First-principles data

interstitial H near the HfO2/Si(001) interface, HfO2 on the lower Si(001) face, interface 2, 7.9 Å into the Si, bonded to 2 Si for q = +1, to 1 Si for q = -1 by HSE06 (remark: one site in one model; a metastable level; this method missed its lab check) → vertical charge transition level above the Si VBM (charge +1 → 0) 0.98 eV, relaxation energy after the vertical transition from charge +1 to 0 0.13 eV, vertical charge transition level above the Si VBM (charge 0 → +1) 0.75 eV, relaxation energy after the vertical transition from charge 0 to +1 0.11 eV, mass-weighted displacement ΔQ between charge states +1 and 0 3.4 amu^½ Å
4H-SiC, Ir dopant on a Si site (Ir_{Si}), 4H polytype, charge 0, spin 1/2, on the hexagonal site of Si, about Cs symmetry, nucleus: C with 4 Si at 1.87 to 1.88 Å, 4.79 Å from the atom with the most spin by HSE06 → isotropic ¹³C hyperfine coupling constant 10.8 MHz, anisotropic ¹³C HFC A_aniso (A∥ = A_iso + 2A_aniso) 1.23 MHz, ∫(ρ↑ − ρ↓) dV over the atom's Voronoi cell 0.013 electrons, l = 0 projected spin population in the atom's PAW sphere 0.002 electrons, local p-channel spin population (PAW-sphere projection) 0.006 electrons
bare monoclinic HfO2(-111), F atom (bonded to C, and to Hf of the surface) of intact adsorbed CHF3, coverage 0.76 per nm² by PBEsol ΔSCF on r2SCAN+rVV10 geometries (remark: its lab check passed, but had no case like this) → F 1s binding energy (referenced to the vacuum level of the adsorbate-free surface, calibrated to one measured line) 693.73 eV
amorphous gallium-zinc oxide (1:2 Ga:Zn), O atom (bonded to 2 Ga and 2 Zn; 3.19 Å from the defect) at interstitial H (charge -1; as a hydroxyl; nearest metals Zn at 2.2 Å, Zn at 2.4 Å, Zn at 2.4 Å, Zn at 2.4 Å and Zn at 2.7 Å) by r²SCAN (remark: not checked against measurements; a learned potential made the glass; metals trap two of the electrons, and in HSE06 such forms are almost never as stable as charge +1; includes a lasting rearrangement of the glass; without the cell's charged background, about 0.2 eV higher per unit of positive charge; with the core hole its sign may differ) → initial-state contribution to the O 1s binding energy shift from the average over O atoms in the defect-free film -0.18 eV, initial-state O 1s core-level binding energy shift relative to the same atom in the defect-free structure 0.01 eV
beta-Ga2O3 in No. 12, In–Li defect pair (In_{Ga}–Li_{Ga}), charge -1, spin 1/2, on the Ga site with 4 O at a mean 1.84 Å and the Ga site with 6 O at a mean 2.00 Å, about C1 symmetry, nucleus: Ga with 4 O at 1.78 to 1.88 Å, 3.23 Å from the atom with the most spin by HSE06 (remark: the isotropic part lacks core polarization) → smallest-magnitude principal value of the ⁶⁹Ga hyperfine tensor -6.80 MHz, intermediate-magnitude principal value of the ⁶⁹Ga hyperfine tensor -8.01 MHz, gallium-69 hyperfine parameter along the principal axis of strongest coupling -8.31 MHz
freestanding anatase (I41/amd) TiO2 (101) slab with 6 cation layers, 2×1 cell, bare, 2 Lu on Ti sites and 1 O vacancy per 39 Å² cell, dopants in the outermost cation layer by PBEsol on r2SCAN+rVV10 geometries (remark: not checked against measurements) → solution energy (taking up bixbyite Lu2O3 and giving off rutile TiO2) 0.932 eV per Lu, change in E_vac(dopant side) − E_vac(far side) due to doping -1.01 eV
gas-phase dissociation Co(C2Me2)(CO)2(NO)⁺ → Co(C2Me2)(CO)2⁺ + NO, C2Me2: 2-butyne by ωB97M-V//ωB97X-D3(BJ) (remark: not checked against measurements; far from the other functionals; spin-contaminated) → ΔE_diss(0 K) 0.77 eV
N_O near the a-Al2O3/a-InGaZnO4 interface, layer: amorphous InGaZnO4, distance from interface 2: 2.7 Å, bonded atoms: 1 Ga + 2 In + 1 Zn by HSE06 (remark: one site in one model; a nearby site is lower; a lower state of another sort isn't counted; includes a wider rearrangement of the stack; an unsure charge correction; this method missed its lab check) → effective correlation energy U (negative for negative-U behavior), charge state +2 0.61 eV
hydroxylated (001) surface of monoclinic ZrO2 with 7.5 bridging OH groups per nm², band of the bend of OH bonded to two Zr (the 3rd highest in wavenumber of 4 such; 3 modes per cell) at the reacting site before the step O-H* + SiMe3(NMe2) → O-SiMe3* + HNMe2, computational cell 1.1 nm² in area by GGA-PBEsol (remark: such values missed their lab check in r2SCAN+rVV10; less sure, as it couples to atoms that were held) → intensity-weighted band centre (harmonic) 602 cm^-1
GaSb in No. 216, uniaxial tension along [100] superimposed on a constant hydrostatic pressure of 4 GPa, other stress components relaxed, stress and strain relative to the hydrostatic state by r²SCAN → lowest phonon frequency at 25% tensile strain (small-supercell wavevectors, translational modes excluded, negative if imaginary) 0.49 THz
HfO2 on GaN(0001), O atom (bonded to 1 Ga at 1.97 Å and 2 Hf at 2.05 to 2.11 Å; 2.3 Å from the defect's centre; 1.0 Å into the amorphous HfO2 from the interface at the Ga face (0001) of GaN) at an O vacancy (charge +2; 2.5 Å into the amorphous HfO2 from the interface at the Ga face (0001) of GaN) in a stack by PBEsol ΔSCF on HSE06 geometries (remark: atoms' shifts narrowly missed their lab check; one small model of the interface) → core-level shift (CLS) of O 1s from its mean binding energy inside the pristine (defect-free) amorphous HfO2 0.75 eV, O 1s initial-state shift with respect to the average binding energy in the interior of the amorphous HfO2 without the defect 0.83 eV, final-state shift ΔEFS(O 1s) vs. the mean line inside a-HfO2 without the defect -0.08 eV
InGaZnO4 (R3m) with V on 11.1% of the Ga sites (1.4×10²¹ cm⁻³), crystal with Ga and Zn in separate layers, periodic array of neutral dopants, at the undoped r2SCAN lattice, site symmetry m by r²SCAN (remark: not checked against measurements; the cell's shape limits the site symmetry; another form is close in energy, and other methods may prefer it) → ⟨dNN⟩ around V 1.958 Å, shortest nearest-neighbour bond length at the vanadium atom 1.918 Å, max. V NN distance 2.077 Å, distance of V from the ideal lattice position 0.06 Å, mean NN distance dNN of the replaced atom (undoped host) 1.932 Å
c-BN, Ca dopant on a B site (Ca_{B}) by r²SCAN → Ca–N nearest-neighbour bond length for charge 0 1.90 Å, off-center displacement of Ca (charge state 0) 0.25 Å, Ca–N nearest-neighbour bond length for charge -1 1.95 Å, off-center displacement of Ca (charge state -1) 0.03 Å
gallium dangling bond back-bonded to three N atoms with an F atom added, near the interface of SiO2 on GaN(1-100), 0.7 Å from interface 2 on the GaN side by r²SCAN (remark: one site in one model; shallow levels aren't counted; a lower structure may be missing) → equilibrium defect charge state across the full band gap of GaN 0.00 e
additional H atom in a-TaC, ensemble average over cells, tunneling effects ignored by r2SCAN + harmonic transition-state theory (remark: not checked against measurements; the glass itself settled at a site, which makes this unsure; for H in metallic glasses such barriers are mostly above the measured ones; a learned potential made the glass; may be off by several orders of magnitude) → log₁₀(D/m² s⁻¹) at 25 °C -33.0, log₁₀(D/m² s⁻¹) at 100 °C -27.6, log₁₀(D/m² s⁻¹) at 400 °C -18.1
HfZrO4 in No. 7, Ta–H defect pair (Ta_{Hf}–H_{i}), polar orthorhombic phase, Hf and Zr in alternate (001) planes, charge -1, spin 1/2, about C1 symmetry, nucleus: O with 2 Zr at 2.05 to 2.16 Å, 1 Hf at 2.06 Å and 1 Ta at 2.75 Å, 2.75 Å from the atom with the most spin by r2SCAN on HSE06 geometries (remark: in a test radical the isotropic part was over 25% off the all-electron value) → isotropic ¹⁷O HFCC -10.8 MHz, ¹⁷O anisotropic HFCC A_aniso (A∥ = A_iso + 2A_aniso) -0.89 MHz
α-cristobalite SiO2(101) slab bearing 4.9 single silanols (≡Si-OH) per square nanometer of surface, band of the C-H stretch of CH2 bonded to two C (the higher in wavenumber of 2 such; one mode per cell) at the reacting site after the step Ru(chd)(CO)3 → Ru(chd)(CO)2* + CO (chd = 1,3-cyclohexadiene), computational cell 1.6 nm² in area by r2SCAN+rVV10 (remark: the product may have lower forms) → mean internuclear distance r of the bonds taking part in the stretch 1.094 Å, Cartesian interatomic force constant along the bond 29.5 eV/Å²
bare (110)-oriented tungsten surface, C atom (in CH3; bonded to 3 H, and to 3 W of the surface) of the adsorbed product of the step AlMe2(OiPr) → AlMe(OiPr)* + Me*, surface coverage 0.88 nm⁻² by r2SCAN on r2SCAN+rVV10 geometries (remark: the product may have lower forms) → Bader effective charge of carbon in the ground state -0.65 e, Bader charge on C in the core-hole state, including the charge of the hole -1.31 e, adsorbate's uptake of Bader electrons in response to core ionisation (overstates the charge transfer) 0.63
BP in F-43m, in tension along [111], other stresses relaxed by GGA-PBEsol (remark: not checked against measurements) → nominal tensile strain at the stress maximum 16.4 %
N-doped 2H-MoS2 (P63/mmc) with 2.08% of S sites substituted (7.7×10²⁰ cm⁻³), non-SOC calculation, bulk layered phase, ordered array of charge-neutral dopants, undoped lattice constants from r2SCAN+rVV10 by TASK on r2SCAN+rVV10 geometries (remark: the same calculation in HSE06 missed its lab check) → optical effective mass along c of the undoped host in the rigid-band approximation at the same hole concentration 1.02 m₀, optical mass m*_opt normal to c (undoped host, rigid bands, same hole concentration) 0.748 m₀
amorphous In-Ga-Zn-O (In:Ga:Zn = 2:1:2), In atom (bonded to 4 O; to 5 O without the defect; 2.30 Å from the defect) at an O vacancy (charge +2; the missing O was bonded to 2 In and 1 Zn; nearest metals In at 2.2 Å, In at 2.3 Å, Zn at 2.5 Å, Zn at 2.9 Å and Ga at 3.5 Å) by r²SCAN (remark: such values missed their lab check, which had only other elements; a learned potential made the glass) → ¹¹⁵In C_Q 250 MHz, η (EFG) 0.66
CdS in F-43m, in shear on (111) along [11-2], other stresses relaxed by r²SCAN → shear modulus G at small strain 11.8 GPa
gas-phase reaction Cr(CO)5(PF3) → Cr(CO)4(PF3) + CO by ωB97M-V//PBE0-D3(BJ) (remark: this method missed its lab check) → ΔrG (700 K, 1 bar) 50 kJ mol⁻¹
hydroxylated α-Al2O3(0001) slab bearing 15.3 bridging OH per square nanometer of surface, band of the antisymmetric C-H stretch of CH3 bonded to Al (10 modes per cell) at the reacting site after the step O-SiMe3* + Al2Me6 → O-Al2Me5* + SiMe4 (earlier: SiMe3(NMe2) binds at O-H and loses NMe2 as HNMe2), computational cell 1.4 nm² in area by rev-vdW-DF2 (remark: the product may have lower forms) → mean internuclear distance r of the bonds taking part in the stretch 1.105 Å
wurtzite AlN, Sc–H defect pair (Sc_{Al}–H_{i}), most stable configuration of each charge state by HSE06 (remark: not checked against measurements) → algebraically smallest eigenvalue of Pij, the elastic dipole tensor, in the -1 charge state with EF at the valence-band edge (positive if the crystal expands) 8.2 eV, second-largest principal value of the elastic dipole tensor Pij at q = -1 with the Fermi level at the valence band edge (positive sign for expansion) 16.3 eV, maximum principal elastic dipole, charge -1, EF − E_VBM = 0 (positive for expansion) 19.1 eV
the aqueous cleavage of the Si-F bond of Si(OH)3-F by water, 4 further explicit waters, in pure water, associative path by ωB97M-V/C-PCM//B3LYP-D4 (remark: this method missed its lab check) → maximum Gibbs energy rise from the reactants or any minimum to a later transition state at 25 °C 83.9 kJ mol⁻¹, log10 of the Eyring rate constant per bond (s⁻¹) in pure water at 25 °C -1.9
NbB2 in No. 191, Al dopant on a B site (Al_{B}) by RPBE on r2SCAN geometries (remark: not checked against measurements) → heat of solution of aluminum (references: bulk Al and bulk B) 3.65 eV
the gas-phase ligand exchange RhCl3 + GeH4 → RhHCl2 + GeH3Cl by ωB97M-V//ωB97X-D3(BJ) (remark: not checked against measurements; a ground state's spin is unsure; a lower saddle may exist) → H(TS) − ΣH(isolated starting reactants) at 298 K for step 2 of 2 on the singlet path -85.5 kJ mol⁻¹
reaction Ru(C6H6)(chd)* → Ru(C6H6)* + chd* on Ru(10-15) precovered with 5.9 CO per nm², 1.69 nm² cell, chd: 1,3-cyclohexadiene by harmonic transition-state theory on optB88-vdW//rev-vdW-DF2 (remark: the same calculation in rev-vdW-DF2 missed its lab check on clean surfaces' barriers; the barrier may be too high, as the path starts above the reactants' lowest state; any barrier to entering the layer is left out; DFT didn't follow the whole path; may be too fast, as any rise to the separated fragments isn't counted) → base-10 logarithm of the reaction probability per incident gas molecule at 300 °C, if not blocked by the layer 0.0
WC in No. 187, free-standing 1.28 nm thick (0001) film, 9-atomic-layer slab, W termination on both surfaces, ordered N overlayer adsorbed on the upper one at a coverage of 6.8 atoms/nm², 300 K, current ∥ [11-20], atomic-sphere projection by r²SCAN → G_ads/G_total (ballistic, adsorbed N) 6.4 %, fraction of the ballistic conductance carried by layer 1 from the top (W) 30.2 %, fraction of the ballistic conductance carried by layer 2 from the top (C) 2.7 %, fraction of the ballistic conductance carried by layer 3 from the top (W) 10.3 %, fraction of the ballistic conductance carried by layer 4 from the top (C) 1.4 %, fraction of the ballistic conductance carried by layer 5 from the top (W) 9.2 %
H–Ge(111) (one Ge–H bond per surface Ge), loss peak (mostly the Ge-H stretch of GeH bonded to three Ge) in the infrared difference spectrum (after less before, reacting groups only, field normal to the surface, 20 cm-1 line width) of the step Ge-H* + Hf(NMe2)4 → Ge-Hf(NMe2)3* + HNMe2, computational cell 1.2 nm² in area by r2SCAN+rVV10 (remark: the product may have lower forms) → harmonic vibrational frequency 2047 cm^-1
gaseous Pb(OH)2, name: dihydroxolead by binary-encounter-Bethe (BEB) theory on G0W0 levels//ωB97X-D3(BJ) (remark: not checked against measurements; too low, as an outer core shell is left out) → total electron impact ionisation cross-section at 100 eV 8.21 Å², total electron impact ionisation cross-section at 200 eV 6.64 Å², total electron impact ionisation cross-section at 500 eV 3.96 Å², total electron impact ionisation cross-section at 1000 eV 2.41 Å²